DFT results

formula	space group	case	theory	remark	formation energy [eV per atom]
ordered Hf0.5Zr1.5SnAs	P3m1, no. 156	-	r2SCAN-L	-	-0.77
LiNi5	P-62m, no. 189	-	RPA@PBEsol	doubtful: it includes the strain energy of another functional's geometry	0.01
ordered Pb2SnS0.5Te2.5	P3m1, no. 156	-	DFT (PBEsol)	-	-0.36
Cu6PbS8W	F-43m, no. 216	-	SG4	-	-0.31
S5Se2Zn7	C2/m, no. 12	-	hybrid DFT (HSE06)	doubtful: it includes the strain energy of another functional's geometry	-0.61
ψ-Au3In2	-	-	RPA@r2SCAN	-	-0.15
americium oxybromide (AmOBr)	-	sheet	DFT (r2SCAN)	-	-2.81
tantalum trioxide (TaO3)	Pm-3m, no. 221	-	RPA@r2SCAN	-	-2.25
CoGe3Ni4Y2	P-4m2, no. 115	-	DFT (r2SCAN)	-	-0.63
CeOPPt	P4/nmm, no. 129	-	DFT (r2SCAN)	-	-2.07
CoHf4Pt3	Pm, no. 6	-	r2SCAN+rVV10	-	-0.96
Co2CrNNi	P4/mmm, no. 123	-	SevenNet-l3i5 (machine-learned potential)	-	-0.08
AgCd2SbSe4	Cm, no. 8	-	hybrid DFT (HSE06)	-	-0.42
As5Ga2In2Y	Immm, no. 71	-	DFT (PBEsol)	-	-0.26
AsMg2N3	Cmc21, no. 36	-	LAK	doubtful: it includes the strain energy of another functional's geometry	-0.68
ordered Mg0.2Hg0.8S	P3m1, no. 156	-	hybrid DFT (HSE06)	doubtful: it includes the strain energy of another functional's geometry	-0.48
PbPdTi	F-43m, no. 216	-	RPA@r2SCAN	-	-0.38
AlCa8CdZn6	Cmmm, no. 65	-	DFT (PBEsol)	-	-0.21
ClLuO4Sb2	P4/mmm, no. 123	-	LAK	-	-2.30
SrVSbO6	P-1	P-1 order with 33% unlike pairs	SCAN+rVV10	doubtful: it includes the strain energy of another functional's geometry	-2.47
Au3Ta	Pmmn, no. 59	-	SevenNet-0 (machine-learned potential)	-	-0.07
I4Na2Sn	Cmmm, no. 65	-	WC	-	-1.24
Ca2CdO3	P-3m1, no. 164	-	mBEEF	-	-2.54
La2OsRhSi4	Amm2, no. 38	-	SevenNet-0 (machine-learned potential)	-	-0.85